[HSE06 ΔSCF on r2SCAN+rVV10 geometries] clean monoclinic HfO2(-111) slab, surface O atom (bonded to W of the adsorbate; 2.7 Å above the adsorbate-free surface's top heavy atom) beside the adsorbed product of the step WF5* → WF4* + F* (earlier: WF6 dissociates at its bond to F), coverage 0.76 per nm² (remark: its lab check passed, but had no case like this; the product may have lower forms; less sure, as electrons probably drifted into a level that the hole pulls down): core-level O 1s binding energy (from the vacuum level of the adsorbate-free surface, calibrated to one measured line) = 536.91 eV, core-level O 1s binding-energy shift (relative to the substrate's own line) = 1.43 eV
[ωB97X-D3(BJ)] metathesis reaction AlHF2 + SiH4 → AlH2F + SiH3F in the gas phase: reaction entropy at 298 K and 1 bar = 10.3 J/(mol K), zero-point contribution to the reaction enthalpy = -0.7 kJ/mol
[r2SCAN on r2SCAN+rVV10 geometries] bare Cu(111) surface, surface Cu atom (bonded to 9 Cu, and to S of the adsorbate; 0.1 Å above the adsorbate-free surface's top heavy atom; one of 2 alike) beside intact adsorbed Me2S2, coverage 1.14 per nm² (remark: at best metastable, as a reacted form is lower): Bader charge of Cu (ground state) = 0.08 e, Bader charge of Cu (with the core hole, counting its charge) = 0.58 e
[ωB97X-D3(BJ)] gaseous Rh(CH3CH2O)F5 (remark: spin-contaminated; a ground state's spin is unsure; a species has a lower, rearranged form): dipole moment = 7.09 D